Rh7Dy3Si4 in C2/m / r²SCAN, from the optical spectrum / ωp,intra 2.49 eV
Al3GaN4 in Pmn21 / DFT-r2SCAN / D_calc 4.03 g/cm3 / E_compound − E_competing phases 2 meV per atom / cohesive energy per atom 5.48 eV atom⁻¹
CuIrLa in Imma, (011)-oriented surface / DFT-r2SCAN / surface formation energy 1.23 J m-2
HfSc5N6 in C2/m / DFT-r2SCAN / ω_log 48.5 meV / r2SCAN-calculated λ × mean-squared phonon energy 645 meV²